Calculated properties

* PmHICl (space group R3m): r²SCAN+rVV10 first-neighbor distance r(Pm–H) 2.30 Å, first-neighbor distance r(Pm–Cl) 2.87 Å, first-neighbor distance r(H–I) 3.14 Å
* InCrVF6 (space group P312): r²SCAN+U first-neighbor distance r(Cr–F) 1.93 Å, first-neighbor distance r(V–F) 2.09 Å, first-neighbor distance r(In–F) 2.74 Å
* Li4Sr3Sn2N6 (space group C2/m): r²SCAN first-neighbor distance r(Li–N) 1.95 Å, first-neighbor distance r(Sn–N) 2.03 Å, first-neighbor distance r(Sr–N) 2.63 Å
* Co2Ni8Pd (space group C2/m): r²SCAN Ni–Ni nearest-neighbor distance 2.42 Å, first-neighbor distance r(Co–Ni) 2.43 Å, first-neighbor distance r(Ni–Pd) 2.54 Å
* CuAu4In4 (space group I-42m): r²SCAN first-neighbor distance r(Cu–Au) 2.55 Å, first-neighbor distance r(Cu–In) 2.68 Å
* VW6Mo5 (space group Immm): r²SCAN first-neighbor distance r(V–W) 2.71 Å, first-neighbor distance r(W–Mo) 2.71 Å
* Fr4RbBr4 (space group I4/m): r²SCAN+rVV10 first-neighbor distance r(Rb–Br) 3.45 Å, first-neighbor distance r(Fr–Br) 3.67 Å
* Cs3As2 (space group C2/c): r²SCAN+rVV10 As–As nearest-neighbor distance 2.38 Å, first-neighbor distance r(Cs–As) 3.57 Å
* TiFeIrZn (space group I-4m2): r²SCAN first-neighbor distance r(Fe–Zn) 2.62 Å, first-neighbor distance r(Ti–Fe) 2.62 Å, first-neighbor distance r(Ti–Ir) 2.62 Å
* Cu5Au6In (space group P2/m): r²SCAN first-neighbor distance r(Cu–Au) 2.65 Å, first-neighbor distance r(Au–In) 2.76 Å
* La6Co2Rh (space group P-31m): r²SCAN+rVV10 first-neighbor distance r(La–Co) 2.75 Å, first-neighbor distance r(La–Rh) 2.84 Å
* Ba2AgGa3Al4 (space group P-4m2): r²SCAN first-neighbor distance r(Ag–Al) 2.66 Å, first-neighbor distance r(Ga–Al) 2.66 Å, first-neighbor distance r(Ba–Ga) 3.45 Å
* SrLaIn6 (space group Pmm2): r²SCAN In–In nearest-neighbor distance 3.11 Å, first-neighbor distance r(La–In) 3.38 Å, first-neighbor distance r(Sr–In) 3.43 Å
* Sc5Sn2Bi2 (space group Cmce): r²SCAN first-neighbor distance r(Sc–Sn) 2.91 Å, first-neighbor distance r(Sc–Bi) 3.00 Å
* SnOF2 (space group P21): r²SCAN first-neighbor distance r(Sn–F) 1.92 Å, first-neighbor distance r(Sn–O) 1.94 Å
* Y2RuCu (space group P4/mmm): r²SCAN first-neighbor distance r(Y–Ru) 2.93 Å, first-neighbor distance r(Y–Cu) 3.02 Å